Computed values

At the ωB97M-V//r2SCAN+rVV10 level, the reaction O-Zr(NMe2)3* → O-Zr(NMe2)(NMeCH2)* + HNMe2 (hydrogen transfer between ligands; following O-H* + Zr(NMe2)4 → O-Zr(NMe2)3* + HNMe2; the grafted Zr is bonded to one O and one OH of the surface) on α-cristobalite SiO2(101) with 4.9 single silanols per nm² (1.63 nm² cell) (remark: not checked against measurements; a lower path may exist) shows an activation energy E_a of 1.49 eV.
At the HSE06-D3(BJ)//r2SCAN+rVV10 with a CCSD(T) cluster correction level, the etch step (*Si)(*SiF)2SiF + HF(g) → (*SiF)2SiF2 + *SiH (HF breaking the Si-Si back bond) on F-terminated Si(110) (one F per surface Si atom) (lateral cell size: 1.25 nm²) (remark: r2SCAN+rVV10 missed its lab check on barriers) shows an activation energy from the adsorbed state of 1.82 eV, a transition-state energy relative to the separated reactants of 1.66 eV, a backward activation energy E_a,b of 2.39 eV and an overall activation barrier ΔE‡ (largest uphill difference between any state and a subsequent one) of 1.82 eV.
At the r2SCAN+rVV10 level, the reaction P(SiH3)3(g) + Cl* → P(SiH3)2* + SiH3Cl(g) (exchange with a surface group; the two bonds swap partners) at a surface Ge atom next to Ge on chlorine-passivated silicon (001) surface with 2×1 periodicity (2.36 nm² simulation cell) (remark: not checked against measurements) shows an activation energy from the adsorbed state of 0.97 eV, a transition-state energy relative to the separated reactants of 0.66 eV and a barrier for the back reaction of the adsorbed products of 0.63 eV.